Calculated properties

We ran TM on RbKPtC2 (P3m1) (remark: doubtful) and found that its hole mass (harmonic mean over directions) is 0.491 m_e.